Simulation summary

| Formula | System | Theory | Remark | C_Q(⁷¹Ga) [MHz] |
|---|---|---|---|---|
| reduced-density amorphous InGaZnO$_4$ (ρ = 5.24 g cm⁻³) | Ga atom (bonded to 4 O; 2.70 Å from the defect) at an O vacancy holding one H (charge -1; as H on metal; the missing O was bonded to 2 In and 1 Ga; nearest metals In at 1.6 Å, In at 2.0 Å, In at 2.9 Å, In at 3.5 Å and Ga at 3.5 Å) | HSE06 on r²SCAN geometries | such values missed their lab check; a learned potential made the glass; metals trap two of the electrons, and in HSE06 such forms are almost never as stable as charge +1 | 9.3 |